A Ru atom (bonded to 4 O) of intact adsorbed RuO4 on TiN(111) slab capped by a complete O plane in place of the next N plane, with one O–H bond per three capping O atoms (coverage 1.08 per nm²) was studied in r2SCAN+rVV10 (remark: an idealized termination; partly dissociated, with a bond stretched by over 18%; a bond of the surface opens), where its shortest bond length Ru-O equals 1.64 Å, its longest bond length Ru-O equals 2.01 Å and its height above the adsorbate-free surface's top heavy atom equals 3.4 Å. Within rev-vdW-DF2//r2SCAN+rVV10, the reaction Ru(dmbd)(CO)3 → C9H9O3Ru* + H* (by C-H scission; Ru(dmbd)(CO)3 = tricarbonyl(2,3-dimethylbutadiene)ruthenium) at a full inhibitor layer of 3-hexyne (bound by hexyne → C6H9* + ½ H2; 3.2 per nm²), less one molecule per cell, on clean ruthenium (0001) surface (1.57 nm² cell) (remark: not checked against measurements; a product has no bond to the surface, and might desorb) is found to have a reaction energy (from the separated reactants to the adsorbed products) of 0.82 eV. gaseous Nb(NtBu)Br3⁺ (doublet, cation of: tribromo(tert-butylimido)niobium) was studied in ωB97X-D3(BJ), where its Nb-N distance equals 1.821 Å, its shortest Nb-Br distance (center to ligand) equals 2.355 Å, its longest Nb-Br distance (center to ligand) equals 2.370 Å, its smallest Br-Nb-Br angle equals 110 degrees, its largest Br-Nb-Br angle equals 116 degrees and its smallest Br-Nb-N angle equals 105 degrees. Within r2SCAN meta-GGA, a Ga atom (neighbours O at 1.85, 1.91 and 1.92 Å; nearest metal Zn at 2.86 Å; 1.73 Å from the defect) with the most spin in its sphere at an O vacancy holding two H (charge +1; as H2; the missing O was bonded to 3 Ga; nearest metals Ga at 1.7 Å, Ga at 2.6 Å, Ga at 2.8 Å, Ga at 2.9 Å and Ga at 3.4 Å) in amorphous Ga-Zn oxide (Ga:Zn = 5:1) (remark: a learned potential made the glass; this form is never the stable one in HSE06) is found to have a net s spin on the atom (in its PAW sphere) of 0.205 electrons, a net p spin on the atom (in its PAW sphere) of 0.139 electrons and a net d spin on the atom (in its PAW sphere) of -0.003 electrons. Within rev-vdW-DF2, single Zn atom on freestanding pristine monolayer TaS2 in the 1H phase (remark: not checked against measurements) is found to have a barrier to pass through the sheet from where it lands of 3.49 eV. ZrO2 + 6.25 at.% Y (cation basis), orthorhombic Pbca, antipolar, with 1.56% of O sites empty to balance the dopant charge (clamped to the polar phase's (111) plane at 0% biaxial strain, in its own lowest orientation, one quasi-random Zr30Y2O63 cell) was studied in DFT-LDA (remark: not checked against measurements), where its calculated band gap (counting any defect levels) equals 3.41 eV. Within HSE06 on r2SCAN geometries, an O atom (bonded to 1 In and 2 Ga at 1.89 to 2.09 Å) in InGaZnO4 (amorphous, quench rate = 3 K/ps) (defect-free, quenched sample 8) (remark: such values missed their lab check; a learned potential made the glass) is found to have a quadrupole coupling C_Q of ¹⁷O of 4.04 MHz. Within G₀W₀@r2SCAN + r2SCAN+rVV10 relaxation energies, C on the Te site in rhombohedral Bi2Te3 (on the 6c site with 3 Bi + 2 Te neighbours at a mean 3.36 Å) (remark: spin-orbit coupling matters here, and is left out; not converged with the cell's size; not checked against measurements) is found to have a transition level above valence band (-1/-2) of 0.35 eV. gaseous GeMe3(NMe2) (name: (dimethylamino)trimethylgermane) was studied in binary-encounter-Bethe (BEB) theory on Hartree-Fock orbitals with an ωB97M-V threshold (remark: not checked against measurements), where its total electron-impact ionization cross section at 50 eV equals 19.0 Å², its total electron-impact ionization cross section at 70 eV equals 20.0 Å², its total electron-impact ionization cross section at 100 eV equals 19.4 Å², its total electron-impact ionization cross section at 200 eV equals 15.2 Å², its total electron-impact ionization cross section at 500 eV equals 8.82 Å² and its total electron-impact ionization cross section at 1000 eV equals 5.32 Å². The reaction C6H11* + H2 → C6H12 + H* at a full inhibitor layer of 3-hexyne (bound by hexyne + H* → C6H11*; 2.7 per nm²) on amorphous TiO2 with 4.1 OH per nm² (1.46 nm² cell) was studied in r2SCAN+rVV10 (remark: this method missed its lab check on layers' densities and losses; one patch of a glass that a learned potential made), where its activation barrier (from the adsorbed state) equals 3.04 eV, its transition-state energy (relative to the separated reactants) equals 2.98 eV, its reaction energy (from the separated reactants to the adsorbed products) equals -0.79 eV, its reaction energy (from the separated reactants to the separated products) equals -0.21 eV and its desorption energy of the gaseous product equals 0.58 eV. Within one-shot HSE06 on r2SCAN+rVV10 orbitals and geometries, a free-standing (010) film of 7 cation layers cut from monoclinic (P21/c) HfO2 (bare) (remark: not checked against measurements) is found to have a surface energy (mean of both faces) of 1.47 J/m² and an energy relative to the bulk monoclinic (P21/c) phase of 344.6 meV per cation. CH2CHCCH_ads on copper (111) was studied in rev-vdW-DF2, where its shortest bond from adsorbate C to surface Cu equals 2.03 Å, its longest C-H bond length within the adsorbate equals 1.10 Å and its longest C-C bond length within the adsorbate equals 1.47 Å.